Calculations on SiAs4Se8 (F-43m) with ensemble Monte Carlo (on r2SCAN's valleys corrected by HSE06) (remark: with imaginary phonons left out) yield a fall of the electrons' velocity between the field of its maximum and twice that field of 16 %, a maximum drift velocity of electrons of 0.86 10⁷ cm/s, a field at which electrons reach 90% of their maximum velocity of 31 kV/cm, an electron mobility along the field by Monte Carlo of 370 cm²/(V s), a mean energy of electrons at 100 kV/cm of 0.311 eV and a mean velocity of electrons over their first 50 nm at 100 kV/cm of 1.21 10⁷ cm/s.